DFT results

ZrSnPtSe6 (zirconium tin platinum selenide) in Cm by rev-vdW-DF2 → heat of formation -0.67 eV/atom
RhCuSe4 (rhodium copper selenide) in P2/m by DFT (LDA) → DOS within ~0.2 eV of EF 0.245 states/eV per atom
GeMg2N4Si in Pmn21, (110) slab, 8.4 Å film by OFR2 → E_vac − E_CBM 2.58 eV
Sr2CuSi (strontium copper silicide) in R3m, Sr-site K (site 2 of 2), 1 in 26 by DFT-r2SCAN → DOS within ~0.4 eV of EF 0.587 states/eV per atom